Computed values

* Zn at the Σ13 (431)[-111] symmetric tilt grain boundary in bcc Mo, substituting for Mo, 0.99 solute atoms per nm²: LAK + Landauer transport (remark: the same calculation in r2SCAN missed its lab check on pure metals' clean boundaries; may not be converged) additional specific resistance due to the solute 0.069 fΩ m², RA product 0.932 fΩ m², mean electron reflectivity 51.5 %, ballistic Landauer conductance per unit area 0.5529 ×10¹⁵ S/m²
* amorphous gallium-zinc oxide (5:1 Ga:Zn), O atom (bonded to 3 Ga; 3.42 Å from the defect) at an O vacancy (charge +2; the missing O was bonded to 3 Ga; nearest metals Ga at 2.0 Å, Ga at 2.2 Å, Ga at 2.2 Å, Ga at 3.1 Å and Ga at 3.6 Å): r²SCAN (remark: not checked against measurements; a learned potential made the glass; without the cell's charged background, about 0.2 eV higher per unit of positive charge; with the core hole its sign may differ) initial-state ΔBE(O 1s) vs. the O mean in the defect-free film 0.41 eV, initial-state ΔBE(O 1s) vs. the same atom without the defect 0.34 eV
* non-bridging O bonded to one Al near the a-Al₂O₃/1L WSe₂ interface, 1.1 Å into the amorphous Al2O3 from interface 2, total charge 0, reaction: O-H + H′2 → O-H′ + HH′: HSE06+D3(BJ) (remark: one path at one site in one model; not checked against measurements) relative energy of the initial configuration (zero: neutral passivated defect alone + gaseous H₂) -0.13 eV, energy of the activated complex (ref. charge-neutral passivated site alone and free H₂) 1.65 eV, energy of the final state with respect to the neutral passivated site alone and a free H₂ molecule -0.13 eV
* hydroxylated β-Ga₂O₃(010) surface with 5.8 terminal and 5.8 bridging OH groups per nm², Ga atom (in C2H5Ga; bonded to C, and to 4 O of the surface) of the adsorbed product of the step O-H* + O-GaEt2* → (O)2GaEt* + C2H6 (earlier: GaEt3 binds at O-H and loses Et as C2H6), adsorbed at a surface density of 0.73 × 10¹⁴ per cm²: HSE06 ΔSCF on r2SCAN+rVV10 geometries (remark: not checked against measurements; the product may have lower forms) ΔBE Ga 2p3/2 vs. isolated GaEt3 molecule (Ga bonded to 3 C) -0.58 eV
* hafnium diboride (P6/mmm), migration of the N interstitial, highest-energy transition state of (001) in-plane migration, N neighboring 1 B: r²SCAN lower local-mode energy ħω_⊥ of nitrogen transverse to the path (frozen host) 99 meV, higher vibrational energy ħω of N perpendicular to the migration path (host atoms fixed) 110 meV
* adsorbate-free bixbyite In₂O₃(111), etch step *OH + *OH → *O + H2O(g) (H2O forming from OH and a neighbouring OH; once the site has reacted with 2 HCl), 1.78 nm² slab model: RPBE//r2SCAN+rVV10 (remark: not checked against measurements; the initial surface may have a lower form) activation energy barrier 1.36 eV
* m-zirconium(IV) oxide, substitutional Mg impurity at the Zr site paired with an O vacancy, charge +1, spin 1/2, on the O site with 3 Zr at a mean 2.09 Å, about C1 symmetry, nucleus: Mg with 6 O at 2.06 to 2.19 Å, part of the defect, 2.19 Å from the atom with the most spin: PBEsol on HSE06 geometries (remark: this charge is never the stable one; the isotropic part lacks core polarization) ²⁵Mg Fermi contact term a_iso 2.26 MHz, anisotropic ²⁵Mg hyperfine coupling constant b (A∥ = a + 2b) -0.25 MHz
* product complex of the gas-phase protolysis Rh(CH2CHCHCH2)Cp + PH3 → Rh(CH2CHCHCH2)(PH2) + CpH, singlet state: r2SCAN-D4//ωB97X-D3(BJ) (remark: not checked against measurements) enthalpy minus the summed enthalpies of the isolated reactants, all at 298 K 15.4 kJ/mol
* a-InGaZnO (In:Ga:Zn = 1:3:6), Zn atom (bonded to 4 O; 3.57 Å from the defect) at an O vacancy with one H 2.5 Å away (charge -1; as H on metal; the missing O was bonded to 1 Ga and 2 Zn; the metals nearest to the vacant site are Zn at 1.3 Å, Ga at 1.7 Å, Ga at 2.8 Å, Zn at 2.9 Å and Zn at 3.4 Å): LAK on r2SCAN geometries (remark: such values missed their lab check; a learned potential made the glass; metals trap two of the electrons, and in HSE06 such forms are almost never as stable as charge +1) zinc-67 quadrupolar coupling C_Q -13.7 MHz
* pristine (010) facet of Pnma NiSi (smallest lattice constant b), C atom (bonded to 2 H, N and C; C-N 1.47 Å, C-C 1.52 Å; one of 2 alike) of intact adsorbed SiH2(NEt2)2, adsorbed at a surface density of 0.44 × 10¹⁴ per cm²: RPBE ΔSCF on r2SCAN+rVV10 geometries (remark: its lab check passed, but had no case like this; the thin slab distorts; the surface is metastable, as it has a lower form; a charge-transfer final state, so the main line may lie higher) C 1s core-level binding energy relative to EF (calibrated against one experimental peak) 286.19 eV
* adsorbed W monomer on I-modified Pt(111) (¼ ML I): transition-state theory on r2SCAN+rVV10 (remark: not checked against measurements; it has partly or wholly broken a bond of the surface; the program warned about an electronic state; the slab's magnetism may be an artefact; the added element's arrangement is assumed; the prefactor is assumed, and may be tenfold off) Γ_hop per path in the easiest direction at 25 °C 1.6e+07 s⁻¹, Γ_hop per path in the easiest direction at 100 °C 2.7e+08 s⁻¹, Γ_hop per path in the easiest direction at 250 °C 7.2e+09 s⁻¹, Γ_hop per path in the easiest direction at 400 °C 4.7e+10 s⁻¹
* α-cristobalite SiO₂(101) surface with 4.9 single silanol groups per nm², band of the bend of OH bonded to Si (mixed with the Si-O stretch of OH bonded to Si; the higher in wavenumber of 2 such; one mode per cell) at the reacting site after the step O-H* + HfCl4 → O-HfCl3* + HCl, A_cell = 1.6 nm²: r2SCAN+rVV10 (remark: not checked against measurements; the product may have lower forms) IR intensity per cell from the dynamic dipole normal to the surface 52 km/mol